{"formula": "hexagonal La2O3", "sg": "P-3m1", "case": "Cr on La's site, net spin 0 μB at charge +3 and 1 μB at charge +2", "xc": "DD-r2SCAN", "remark": "the host also self-traps holes; such barriers missed their lab check, and real ones can be far lower", "hole capture barrier Eb (classical, CCD, initial charge state q = +2) [eV]": 0.00, "Marcus activation energy for hole capture by the defect in charge state +2 [eV]": 0.00}
{"formula": "ZnGaInO4", "sg": "P2/m, No. 10", "case": "tin–vacancy defect pair (Sn_Ga–V_Ga), cation-ordered cell, M = 1 μB at charge +1, M = 2 μB at charge 0, metastable structure in charge state +1", "xc": "hybrid DFT (HSE06)", "remark": "may be a broken-symmetry spin state; one charge is never the lowest (negative U); the spin is unsure; from an extrapolated curve; such barriers missed their lab check, and real ones can be far lower", "hole capture barrier Eb (classical, CCD, initial charge state q = 0) [eV]": 0.02, "Marcus activation energy for hole capture by the defect in charge state 0 [eV]": 0.02}
{"formula": "θ-Al2O3", "sg": "C2/m, No. 12", "case": "oxygen vacancy (V_O), oxygen site having 3 aluminum neighbours, mean distance 1.79 Å, excess of spin-up over spin-down worth 0 μB at charge 0 and 1 μB at charge -1", "xc": "HISS", "remark": "such barriers missed their lab check, and real ones can be far lower", "height of the crossing point above the initial-state minimum in the configuration coordinate diagram, electron capture at q = 0 [eV]": 0.13, "Marcus barrier for electron capture in charge state 0 [eV]": 0.12}
{"formula": "beta-Si3N4", "case": "hydrogen–hydrogen defect pair (H_i–H_i), total magnetic moment 1 μB for q = -1 and 0 μB for q = -2, metastable configuration at q = -1", "xc": "DFT (r2SCAN)", "remark": "one charge is never the lowest (negative U); the pair isn't bound at some charges; such barriers missed their lab check, and real ones can be far lower", "height of the crossing point above the initial-state minimum in the configuration coordinate diagram, electron capture at q = -1 [eV]": 0.33, "Marcus barrier for electron capture in charge state -1 [eV]": 0.83, "Marcus activation energy for hole capture by the defect in charge state -2 [eV]": 0.17}
{"formula": "β-Ga2O3", "sg": "C2/m", "case": "Sb on Ga's site, on the Ga site with 6 O neighbours at a mean 2.00 Å, net spin 1 μB at charge +1 and 0 μB at charge 0", "xc": "hybrid DFT (HSE06)", "remark": "one charge is never the lowest (negative U); the host also self-traps holes; such barriers missed their lab check, and real ones can be far lower", "hole capture barrier Eb (classical, CCD, initial charge state q = 0) [eV]": 1.09, "Marcus activation energy for hole capture by the defect in charge state 0 [eV]": 1.08}
{"formula": "anatase (TiO2)", "case": "cobalt substituting for titanium (Co_Ti), net spin moment: 4 μB for charge -1, 3 μB for charge -2", "xc": "DFT (r2SCAN)", "remark": "a real capture probably passes through an excited state; from an extrapolated curve; such barriers missed their lab check, and real ones can be far lower", "height of the crossing point above the initial-state minimum in the configuration coordinate diagram, electron capture at q = -1 [eV]": 0.00}
{"formula": "α-quartz SiO2", "sg": "P3221, No. 154", "case": "arsenic–carbon defect pair (As_Si–C_O), total magnetic moment 0 μB for q = -1 and 1 μB for q = -2, metastable configuration at q = -1", "xc": "HISS", "remark": "it has rearranged away from the named sites; one charge is never the lowest (negative U); the pair isn't bound at some charges; such barriers missed their lab check, and real ones can be far lower", "height of the crossing point above the initial-state minimum in the configuration coordinate diagram, electron capture at q = -1 [eV]": 0.40}
{"formula": "baddeleyite (ZrO2)", "case": "lead substituting for zirconium (Pb_Zr), net spin moment: 1 μB for charge -1, 0 μB for charge -2", "xc": "DFT (r2SCAN)", "remark": "one charge is never the lowest (negative U); such barriers missed their lab check, and real ones can be far lower", "height of the crossing point above the initial-state minimum in the configuration coordinate diagram, electron capture at q = -1 [eV]": 0.31, "Marcus barrier for electron capture in charge state -1 [eV]": 0.30}
{"formula": "Si-I", "case": "gold–carbon defect pair (Au_Si–C_i), net spin moment: 0 μB for charge -1, 1 μB for charge -2", "xc": "HISS", "remark": "the same atoms are lower as another defect; the spin is unsure; may be a broken-symmetry spin state; such barriers missed their lab check, and real ones can be far lower", "height of the crossing point above the initial-state minimum in the configuration coordinate diagram, electron capture at q = -1 [eV]": 0.01, "Marcus barrier for electron capture in charge state -1 [eV]": 0.01}
{"formula": "zinc-blende GaP", "sg": "F-43m", "case": "P on Ga's site, net spin 0 μB at charge +2 and 1 μB at charge +1", "xc": "DD-r2SCAN", "remark": "such barriers missed their lab check, and real ones can be far lower", "hole capture barrier Eb (classical, CCD, initial charge state q = +1) [eV]": 0.15, "Marcus activation energy for hole capture by the defect in charge state +1 [eV]": 0.22}
{"formula": "bixbyite In2O3", "sg": "Ia-3", "case": "Hg on In's site, on the In site with 6 O neighbours at a mean 2.19 Å, net spin 0 μB at charge +1 and 1 μB at charge 0", "xc": "hybrid DFT (HSE06)", "remark": "such barriers missed their lab check, and real ones can be far lower", "height of the crossing point above the initial-state minimum in the configuration coordinate diagram, electron capture at q = +1 [eV]": 0.10, "Marcus barrier for electron capture in charge state +1 [eV]": 0.17}
{"formula": "monoclinic HfO2", "sg": "P21/c, No. 14", "case": "scandium–vacancy defect pair (Sc_Hf–V_O), O sublattice position coordinated by 4 Hf atoms, mean separation 2.20 Å, total spin magnetization 1 μB (charge state 0), 0 μB (charge state -1), metastable state of the 0 defect", "xc": "HISS", "remark": "such barriers missed their lab check, and real ones can be far lower", "height of the crossing point above the initial-state minimum in the configuration coordinate diagram, electron capture at q = 0 [eV]": 0.20, "Marcus barrier for electron capture in charge state 0 [eV]": 0.18}